Calculations on the ordered MgS₀.₅Te₀.₅(110) surface (I4̄2d) (4.3 Å slab) with HISS (remark: doubtful: it includes the strain energy of another functional's geometry) yield a surface energy per unit area of 0.39 J m⁻².

With r2SCAN, we obtain for the FrRb₂Br₃(101̄0) surface (P3̄m1) (17.1 Å slab) a surface energy per unit area of 0.31 J m⁻².